First-principles data

pyrite-type magnesium ditelluride(111) surface, thickness t = 12.3 Å by PBE+D3(BJ) (remark: doubtful: it includes the strain energy of another functional's geometry) => surface energy 1.0 J/m2
CoNiSi4(110) surface (I41/amd), thickness t = 5.7 Å by LDA (remark: doubtful: it includes the strain energy of another functional's geometry) => surface energy 2.0 J/m2
cubic magnesium silicide(110) surface, thickness t = 6.7 Å by PBE => surface energy 0.9 J/m2
FeB-type TiSi (Pnma), (010) surface, 3.6 Å film by PBE (remark: doubtful: it includes the strain energy of another functional's geometry) => surface energy 1.9 J/m2
ScInN2 (C2/m), (010) surface, 4.9 Å film by PBE => surface energy 2.1 J/m2
PtNi5 (Cmmm), (100) surface, 7.2 Å film by PBE => surface energy 2.1 J/m2
ThNiIn(10-10) surface (P-62m), thickness t = 6.3 Å by PBEsol => surface energy 1.6 J/m2
NbWMoC3(010) surface (Amm2), thickness t = 5.9 Å by PBEsol (remark: doubtful: it includes the strain energy of another functional's geometry) => surface energy 3.4 J/m2
GaAlNAs(11-20) surface (R3m), thickness t = 3.5 Å by PET-OMat-S (machine-learned potential) => surface energy 0.1 J/m2
rocksalt titanium nitride(110) surface (Fm-3m), thickness t = 6.0 Å by MEAM (force field) => surface energy 3.2 J/m2
Fe2As (P4/nmm), (001) surface, 11.5 Å film by PBEsol => surface energy 1.1 J/m2
α-cesium chloride(110) surface, thickness t = 8.4 Å by LDA => surface energy 0.2 J/m2
Cd2Hg2S3Se(11-20) surface (P3m1), thickness t = 4.3 Å by CHGNet 0.3.0 (machine-learned potential) => surface energy 0.1 J/m2
ZrPtSi (Pnma), (001) surface, 3.8 Å film by PW91 (remark: doubtful: it includes the strain energy of another functional's geometry) => surface energy 2.2 J/m2
tetragonal magnesium hydride(001) surface, thickness t = 6.0 Å by PBE+D3 (remark: doubtful: it includes the strain energy of another functional's geometry) => surface energy 0.9 J/m2
L10 NiFe(110) surface (P4/mmm), thickness t = 5.2 Å by PBEsol => surface energy 2.8 J/m2
Tl2VCS(11-20) surface (P-6m2), thickness t = 3.5 Å by r2SCAN => surface energy 0.6 J/m2
Ga2AlP2As(11-20) surface (P3m1), thickness t = 3.9 Å by r2SCAN => surface energy 0.7 J/m2
Fe3Co2 (Fmmm), (010) surface, 3.9 Å film by EAM (force field) => surface energy 1.7 J/m2
WMo5(100) surface (C2/m), thickness t = 7.7 Å by SevenNet-0 (machine-learned potential) => surface energy 2.9 J/m2
Ni2ZnCu(110) surface (Fm-3m), thickness t = 6.0 Å by PBEsol => surface energy 2.0 J/m2
NaS2 (I-42d), (110) surface, 10.3 Å film by PBE+D3 (remark: doubtful: it includes the strain energy of another functional's geometry) => surface energy 0.4 J/m2
Zr5Te4(110) surface (I4/m), thickness t = 22.8 Å by PET-OMAD-S (machine-learned potential) => surface energy 0.6 J/m2
Al2MnCu(110) surface (P4/mmm), thickness t = 7.9 Å by r2SCAN (remark: doubtful: it includes the strain energy of another functional's geometry) => surface energy 1.5 J/m2